Simulation summary

compound	symmetry	system	functional	calculated band gap Eg [eV]	experiment
ordered Ga0.8Al0.2As	I-4	+1.5% biaxial strain in the (001) plane, other dimensions held	DFT (PBEsol)	0.4	Ga0.8Al0.2As (alloy, F-43m): band gap 1.7 eV (film, host layers of quantum well solar cell)